{"formula": "periclase (MgO)", "case": "complex formed by a Na-on-Mg substitution and a B-on-Mg substitution (Na_Mg–B_Mg), charge -1, spin 1/2, about Cs symmetry, nucleus: Na with 6 O at 2.17 to 2.23 Å and 1 B at 2.56 Å, part of the defect, 2.56 Å from the atom with the most spin", "xc": "HSE", "²³Na quadrupolar coupling constant CQ [MHz]": -1.09, "asymmetry of the EFG tensor": 0.22, "integrated spin magnetization in the atom's Voronoi volume [electrons]": 0.005, "s-orbital spin population in the atom's PAW sphere [electrons]": 0.001}
{"formula": "quartz (SiO2)", "sg": "P3221", "case": "complex formed by Na at an interstitial site and a B-on-Si substitution (Na_i–B_Si), charge -1, spin 1/2, about C1 symmetry, nucleus: Na with 6 O at 2.14 to 2.49 Å, part of the defect, 3.02 Å from the atom with the most spin", "xc": "PBEsol on HSE06 geometries", "remark": "this charge is never the stable one", "²³Na quadrupolar coupling constant CQ [MHz]": -5.16, "integrated spin magnetization in the atom's Voronoi volume [electrons]": 0.005}